First-principles data

Within DFT (r2SCAN), V-phase Sc2AlSi2 is found to have a mass per unit volume of 3.32 g/cc, an energy relative to the most stable decomposition products of -25 meV per atom, an E_coh of 4.94 eV atom⁻¹ and a N(EF) of 0.31 per eV per atom.

Within DFT (r2SCAN), V6O11F in Amm2 is found to have a mass per unit volume of 4.65 g/cc, an energy relative to the most stable decomposition products of -5 meV per atom, an E_coh of 6.05 eV atom⁻¹ and a N(EF) of 0.22 per eV per atom.

Zn3Se2S in P3m1 was studied in r2SCAN+rVV10, where its mass per unit volume equals 5.00 g/cc, its energy relative to the most stable decomposition products equals 11 meV per atom and its E_coh equals 3.12 eV atom⁻¹.

Within DFT (r2SCAN), Li2Sc3Zr5N9 in Pm is found to have a mass per unit volume of 5.63 g/cc, an energy relative to the most stable decomposition products of 27 meV per atom, an E_coh of 6.42 eV atom⁻¹ and a N(EF) of 0.17 per eV per atom.

InPO4 in Imma was studied in r2SCAN+rVV10, where its mass per unit volume equals 4.18 g/cc, its energy relative to the most stable decomposition products equals 61 meV per atom and its E_coh equals 5.15 eV atom⁻¹. In the lab, InPO4 (orthorhombic, Cmcm) shows a density of 4.9 g/cm³ (298 K).

LiBa24N8F23 in Cm was studied in r2SCANh, where its mass per unit volume equals 4.98 g/cc.

BaPdGa6 in P4/mmm was studied in r2SCAN+rVV10, where its mass per unit volume equals 6.90 g/cc, its energy relative to the most stable decomposition products equals -5 meV per atom, its E_coh equals 3.62 eV atom⁻¹ and its N(EF) equals 0.28 per eV per atom.

Zr10As11 in P-6m2 was studied in DFT (r2SCAN), where its mass per unit volume equals 6.52 g/cc, its energy relative to the most stable decomposition products equals 53 meV per atom, its E_coh equals 5.44 eV atom⁻¹ and its N(EF) equals 0.37 per eV per atom.

NaOH·H2O in P21/c was studied in DFT (r2SCAN), where its mass per unit volume equals 1.74 g/cc, its energy relative to the most stable decomposition products equals -10 meV per atom and its E_coh equals 3.56 eV atom⁻¹. Measurements on NaOH(H2O) (Pbca) find a density of 1710 kg/m³.

Within r2SCAN+rVV10, CsMgSc23Hf6Se32S16 in P2/m is found to have a mass per unit volume of 4.28 g/cc, an energy relative to the most stable decomposition products of 37 meV per atom and an E_coh of 5.40 eV atom⁻¹.

LiPt4Te4 in P-3m1 was studied in r2SCAN+D4, where its mass per unit volume equals 10.81 g/cc, its energy relative to the most stable decomposition products equals 64 meV per atom and its N(EF) equals 0.38 per eV per atom.

Within DFT (r2SCAN), CuCrHfS4 in Imma is found to have a mass per unit volume of 5.37 g/cc, an energy relative to the most stable decomposition products of -24 meV per atom and an E_coh of 4.91 eV atom⁻¹.

Within r2SCANh, Zn7PtTa16O48 in C2/m (ISPIN = 1) is found to have a mass per unit volume of 8.67 g/cc.

Within r2SCAN+rVV10, PtSn2O6 in P42/mnm is found to have a mass per unit volume of 8.39 g/cc, an energy relative to the most stable decomposition products of 13 meV per atom and an E_coh of 4.86 eV atom⁻¹.

TaWCuAl3 in P63mc was studied in DFT (r2SCAN), where its mass per unit volume equals 9.84 g/cc, its energy relative to the most stable decomposition products equals 17 meV per atom, its E_coh equals 5.38 eV atom⁻¹ and its N(EF) equals 0.25 per eV per atom.

Zr2O2N in P-3m1 was studied in DFT (r2SCAN), where its mass per unit volume equals 6.45 g/cc, its energy relative to the most stable decomposition products equals 232 meV per atom, its E_coh equals 7.16 eV atom⁻¹ and its N(EF) equals 0.57 per eV per atom.

Within r2SCAN+rVV10, LiTlBa2Mg4Cr2O8(PO4)4 in R3 is found to have a mass per unit volume of 4.27 g/cc, an energy relative to the most stable decomposition products of 60 meV per atom and an E_coh of 5.35 eV atom⁻¹.

MoFe3Al2 in P-3m1 was studied in DFT (r2SCAN), where its mass per unit volume equals 7.39 g/cc, its energy relative to the most stable decomposition products equals 134 meV per atom and its E_coh equals 4.57 eV atom⁻¹.

Na3ScGe2Se6 in P312 was studied in r2SCAN+rVV10, where its mass per unit volume equals 4.08 g/cc, its energy relative to the most stable decomposition products equals 5 meV per atom and its E_coh equals 3.77 eV atom⁻¹.

Rh5AgSn2 in Cmmm was studied in DFT (r2SCAN), where its mass per unit volume equals 11.48 g/cc, its E_coh equals 4.81 eV atom⁻¹ and its N(EF) equals 0.49 per eV per atom.

LiLa2CoO6 in P21/c was studied in DFT (r2SCAN), where its mass per unit volume equals 6.57 g/cc and its E_coh equals 5.71 eV atom⁻¹.

Within DFT (r2SCAN), Tl2Si2O7 in P41212 is found to have a mass per unit volume of 7.23 g/cc and an E_coh of 4.97 eV atom⁻¹.

Sc2S3 in R-3c was studied in DFT (r2SCAN), where its mass per unit volume equals 2.92 g/cc and its E_coh equals 5.54 eV atom⁻¹. Measurements on Sc2S3 (Fddd) find a density of 2.897 g/cm³ (pycnometry) and a cohesive energy of 5.71 eV per atom (heats of formation).

Within DFT (r2SCAN), Sr9Sn3O2 in P-3m1 is found to have a mass per unit volume of 4.57 g/cc, an energy relative to the most stable decomposition products of 49 meV per atom and an E_coh of 3.58 eV atom⁻¹.